monoclinic Ba3Pb2SnS6 [No. 5] was studied in LDA (remark: doubtful: it includes the strain energy of another functional's geometry), where its heat of formation equals -1.36 eV per atom.

tetragonal La2W4PbSiGe2C2 [No. 107] was studied in mBEEF, where its heat of formation equals -0.18 eV per atom.

trigonal Sn2GeS3Se3 [No. 156] was studied in r2SCAN+D3(BJ), where its lowest zone-center optical phonon frequency (negative if imaginary) equals 19.51 cm⁻¹.

tetragonal Nb2SiGeSe2 [No. 115] was studied in optPBE-vdW, where its N(E) within ~0.4 eV of E_F equals 0.469 states/eV per atom.

triclinic RbCdYBr5Cl [No. 1] was studied in PBEsol, where its lowest zone-center optical phonon frequency (negative if imaginary) equals 29.30 cm⁻¹, its orientationally averaged electronic relative permittivity ε_r,∞ equals 3.116 and its zero-frequency electronic refractive index (directional average) equals 1.765.

K2Tl3InI6 [C2] was studied in PBEsol, where its heat of formation equals -1.00 eV per atom.

tetragonal Ag2CdSnTe4 [No. 121] was studied in HSE12, where its calculated electronic band gap equals 0.90 eV.

Within r2SCAN, NbCo4Ga [F-43m] is found to have a bulk modulus of 240 GPa.